Simulation summary

- a-HfO2 (6.7 OH/nm²), F atom (bonded to Hf, and to Hf of the surface; one of 3 alike) of intact adsorbed HfF4, areal coverage of 0.84 per square nanometer: r²SCAN ΔSCF on r²SCAN+rVV10 geometries (remark: not checked against measurements; one small patch, and a learned potential made the glass) core-level F 1s binding-energy shift (relative to F bonded to Hf in gaseous HfF4) -3.24 eV, initial-state part of the F 1s shift (relative to F bonded to Hf in gaseous HfF4) -1.62 eV, final-state (screening) part of the F 1s shift (relative to F bonded to Hf in gaseous HfF4) -1.62 eV
- Al2O3(0001) (α phase, clean surface), F atom (bonded to C, and to Al of the surface; one of 2 alike) of intact adsorbed hexafluoroacetylacetone (enol), areal coverage of 0.73 per square nanometer: PBEsol ΔSCF on r²SCAN+rVV10 geometries (remark: not checked against measurements; at best metastable, as a reacted form is lower; a bond of the surface opens) core-level F 1s binding-energy shift (relative to F bonded to C in gaseous Hhfac, 1.35 Å from its heavy neighbour) -0.69 eV
- clean NiSi(010) surface (indexed in Pnma with b as the shortest axis), F atom (in BF2; bonded to B; one of 2 alike) of reacted BF3 (split into BF2 (on Si) and F (on Si)), areal coverage of 0.89 per square nanometer: r²SCAN ΔSCF on r²SCAN+rVV10 geometries (remark: not checked against measurements; the thin slab distorts; the surface is metastable, as it has a lower form; other products may be lower) core-level F 1s binding-energy shift (relative to F bonded to B in gaseous BF3, after adding the adsorbate-free surface's work function) -3.71 eV, initial-state part of the F 1s shift (relative to F bonded to B in gaseous BF3, after adding the adsorbate-free surface's work function) -0.56 eV, final-state (screening) part of the F 1s shift (relative to F bonded to B in gaseous BF3, after adding the adsorbate-free surface's work function) -3.15 eV
- O(2×1)/Mo(110) with threefold-hollow adsorption at θ_O = 0.5, F atom (bonded to C; one of 3 alike) of intact adsorbed CF3COOH, areal coverage of 0.89 per square nanometer: RPBE ΔSCF on r²SCAN+rVV10 geometries (remark: not checked against measurements; at best metastable, as a reacted form is lower) core-level F 1s binding-energy shift (relative to F bonded to C in gaseous CF3COOH, after adding the adsorbate-free surface's work function) -1.30 eV